First-principles data

1. monoclinic gallium oxide: r2SCAN Voigt–Reuss–Hill shear modulus 76.27 GPa, Young's modulus E in the Hill approximation 201.0 GPa, Voigt-Reuss-Hill Poisson ratio ν_VRH 0.318, polycrystalline longitudinal elastic wave velocity vl 6.973 km s⁻¹, transverse sound velocity vt of the polycrystalline aggregate 3.603 km s⁻¹ [experimental value: shear modulus 88 GPa (β, single crystal), Young's modulus 261 GPa (β, single crystal, thin suspended crystal, nanomechanical resonator), Poisson's ratio 0.295 (β, single crystal)]
2. PtNi2Al [I-4m2]: MACE-MPA-0 (machine-learned potential) Voigt–Reuss–Hill shear modulus 69.66 GPa, Young's modulus E in the Hill approximation 186.8 GPa, elastic stiffness constant C11 262.0 GPa, elastic stiffness constant C12 154.6 GPa, elastic stiffness constant C13 173.8 GPa, elastic stiffness constant C33 231.8 GPa
3. RbNiSe2 [I-4m2]: PET-OMat-S (machine-learned potential) Voigt–Reuss–Hill shear modulus 17.67 GPa, Young's modulus E in the Hill approximation 45.14 GPa, elastic stiffness constant C11 70.67 GPa, elastic stiffness constant C12 18.37 GPa, elastic stiffness constant C13 24.96 GPa, elastic stiffness constant C33 37.42 GPa
4. CdPb3Sn2S6 [Pm]: PBEsol Voigt–Reuss–Hill shear modulus 24.71 GPa, Young's modulus E in the Hill approximation 64.17 GPa, ω_max(Γ) of the simulation cell 243.1 cm^-1, energy relative to the composition-weighted average of Pb2SnS3 and Cd2SnS3 in their Pmmn forms 12.20 meV/atom, Voigt-Reuss-Hill Poisson ratio ν_VRH 0.298, polycrystalline longitudinal elastic wave velocity vl 3.592 km s⁻¹
5. CuYIn [P63/mmc]: PET-OMAD-S (machine-learned potential) Voigt–Reuss–Hill shear modulus 35.73 GPa, Young's modulus E in the Hill approximation 92.14 GPa, Voigt-Reuss-Hill Poisson ratio ν_VRH 0.289, polycrystalline longitudinal elastic wave velocity vl 4.112 km s⁻¹, transverse sound velocity vt of the polycrystalline aggregate 2.239 km s⁻¹, elastic-constant Debye temperature TD 270.6 K
6. ZrTiAs2 [P-3m1]: PET-OMat-S (machine-learned potential) Voigt–Reuss–Hill shear modulus 42.78 GPa, Young's modulus E in the Hill approximation 113.5 GPa, elastic stiffness constant C11 160.9 GPa, elastic stiffness constant C12 66.97 GPa, elastic stiffness constant C13 90.73 GPa, elastic stiffness constant C33 166.8 GPa
7. CsCdAs [P4/nmm]: PBEsol Voigt–Reuss–Hill shear modulus 14.26 GPa, Young's modulus E in the Hill approximation 35.02 GPa, elastic stiffness constant C11 56.75 GPa, elastic stiffness constant C12 9.35 GPa, elastic stiffness constant C13 11.97 GPa, elastic stiffness constant C33 25.17 GPa
8. Nb2W3C2N3 [P3m1]: PET-OMAD-S (machine-learned potential) Voigt–Reuss–Hill shear modulus 189.5 GPa, Young's modulus E in the Hill approximation 478.1 GPa, elastic stiffness constant C11 568.0 GPa, elastic stiffness constant C12 199.3 GPa, elastic stiffness constant C13 196.8 GPa, elastic stiffness constant C33 694.4 GPa
9. BaPb3Se4 [Cmmm]: PBEsol Voigt–Reuss–Hill shear modulus 25.41 GPa, Young's modulus E in the Hill approximation 65.16 GPa, Voigt-Reuss-Hill Poisson ratio ν_VRH 0.282, polycrystalline longitudinal elastic wave velocity vl 3.361 km s⁻¹, transverse sound velocity vt of the polycrystalline aggregate 1.851 km s⁻¹
10. CsLiCdS2 [I-4m2]: PET-OMat-S (machine-learned potential) Voigt–Reuss–Hill shear modulus 12.99 GPa, Young's modulus E in the Hill approximation 32.98 GPa, elastic stiffness constant C11 54.94 GPa, elastic stiffness constant C12 9.69 GPa, elastic stiffness constant C13 13.38 GPa, elastic stiffness constant C33 35.21 GPa
11. YTiB4 [Pmmm], superlattice period 1 + 1: PET-OMat-S (machine-learned potential) Voigt–Reuss–Hill shear modulus 177.2 GPa, Young's modulus E in the Hill approximation 403.5 GPa, Voigt-Reuss-Hill Poisson ratio ν_VRH 0.138, polycrystalline longitudinal elastic wave velocity vl 9.357 km s⁻¹, transverse sound velocity vt of the polycrystalline aggregate 6.062 km s⁻¹, elastic-constant Debye temperature TD 909.2 K
12. TlGa3Al2Sb6 [P3m1]: SevenNet-0 (machine-learned potential) Voigt–Reuss–Hill shear modulus 13.47 GPa, Young's modulus E in the Hill approximation 36.54 GPa, elastic stiffness constant C11 59.80 GPa, elastic stiffness constant C12 33.85 GPa, elastic stiffness constant C13 31.65 GPa, elastic stiffness constant C33 68.92 GPa
13. AgCu5 [P4/mmm]: MACE-MPA-0 (machine-learned potential) Voigt–Reuss–Hill shear modulus 41.27 GPa, Young's modulus E in the Hill approximation 111.0 GPa, elastic stiffness constant C11 186.5 GPa, elastic stiffness constant C12 67.85 GPa, elastic stiffness constant C13 109.4 GPa, elastic stiffness constant C33 132.4 GPa
14. NaPtPO4 [I4/mcm]: PBEsol Voigt–Reuss–Hill shear modulus 22.95 GPa, Young's modulus E in the Hill approximation 57.67 GPa, elastic stiffness constant C11 36.45 GPa, elastic stiffness constant C12 15.92 GPa, elastic stiffness constant C13 13.22 GPa, elastic stiffness constant C33 320.9 GPa
15. Sc2PtAg [P4/mmm]: MACE-MPA-0 (machine-learned potential) Voigt–Reuss–Hill shear modulus 34.22 GPa, Young's modulus E in the Hill approximation 91.22 GPa, elastic stiffness constant C11 121.3 GPa, elastic stiffness constant C12 76.67 GPa, elastic stiffness constant C13 73.99 GPa, elastic stiffness constant C33 125.7 GPa
16. CaLaAuCu [Amm2]: SevenNet-0 (machine-learned potential) Voigt–Reuss–Hill shear modulus 14.27 GPa, Young's modulus E in the Hill approximation 39.25 GPa, Voigt-Reuss-Hill Poisson ratio ν_VRH 0.376, polycrystalline longitudinal elastic wave velocity vl 3.182 km s⁻¹, transverse sound velocity vt of the polycrystalline aggregate 1.420 km s⁻¹, elastic-constant Debye temperature TD 161.4 K
17. CdHg2ZnTe4 [Pm]: PBEsol Voigt–Reuss–Hill shear modulus 15.13 GPa, Young's modulus E in the Hill approximation 40.60 GPa, ω_max(Γ) of the simulation cell 172.3 cm^-1, energy relative to the composition-weighted average of Cd3ZnTe4 and Hg3ZnTe4 in their Pm forms 1.990 meV/atom, Voigt-Reuss-Hill Poisson ratio ν_VRH 0.341, polycrystalline longitudinal elastic wave velocity vl 3.013 km s⁻¹
18. Ca2AuSb [Fm-3m]: PET-OMAD-S (machine-learned potential) Voigt–Reuss–Hill shear modulus 26.94 GPa, Young's modulus E in the Hill approximation 68.08 GPa, elastic stiffness constant C11 94.32 GPa, elastic stiffness constant C12 24.82 GPa, elastic stiffness constant C44 22.71 GPa, Voigt-Reuss-Hill Poisson ratio ν_VRH 0.264
19. LaIrPoO6 [P312]: PBEsol Voigt–Reuss–Hill shear modulus 48.58 GPa, Young's modulus E in the Hill approximation 129.6 GPa, elastic stiffness constant C11 233.0 GPa, elastic stiffness constant C12 128.0 GPa, elastic stiffness constant C13 98.40 GPa, elastic stiffness constant C33 131.1 GPa
20. Cd3BeSeTe3 [R3m]: PET-OMAD-S (machine-learned potential) Voigt–Reuss–Hill shear modulus 16.32 GPa, Young's modulus E in the Hill approximation 43.74 GPa, elastic stiffness constant C11 66.28 GPa, elastic stiffness constant C12 31.17 GPa, elastic stiffness constant C13 32.79 GPa, elastic stiffness constant C33 88.35 GPa
21. Sn2Si3Ge3 [Cm]: GFN1-xTB (tight binding) Voigt–Reuss–Hill shear modulus 31.52 GPa, Young's modulus E in the Hill approximation 82.91 GPa, ω_max(Γ) of the simulation cell 436.8 cm^-1, energy relative to the composition-weighted average of SnSi3 and SnGe3 in their Cm forms -112.3 meV/atom, Voigt-Reuss-Hill Poisson ratio ν_VRH 0.315, HV (empirical estimate) 4.760 GPa
22. Sr2Al2Si2P5N [P1]: PET-OMAD-S (machine-learned potential) Voigt–Reuss–Hill shear modulus 32.79 GPa, Young's modulus E in the Hill approximation 86.09 GPa, ω_max(Γ) of the simulation cell 760.9 cm^-1, Voigt-Reuss-Hill Poisson ratio ν_VRH 0.313, polycrystalline longitudinal elastic wave velocity vl 6.270 km s⁻¹, transverse sound velocity vt of the polycrystalline aggregate 3.273 km s⁻¹
23. Mg2Hg4TeSSe4 [C2/m]: PET-MAD-S 1.6 (machine-learned potential) Voigt–Reuss–Hill shear modulus 19.35 GPa, Young's modulus E in the Hill approximation 52.28 GPa, Voigt-Reuss-Hill Poisson ratio ν_VRH 0.351, polycrystalline longitudinal elastic wave velocity vl 3.278 km s⁻¹, transverse sound velocity vt of the polycrystalline aggregate 1.571 km s⁻¹, elastic-constant Debye temperature TD 183.8 K
24. MgTaPt2 [P4/mmm]: PET-MAD-S 1.6 (machine-learned potential) Voigt–Reuss–Hill shear modulus 82.97 GPa, Young's modulus E in the Hill approximation 209.5 GPa, Voigt-Reuss-Hill Poisson ratio ν_VRH 0.262, polycrystalline longitudinal elastic wave velocity vl 4.062 km s⁻¹, transverse sound velocity vt of the polycrystalline aggregate 2.305 km s⁻¹, elastic-constant Debye temperature TD 303.9 K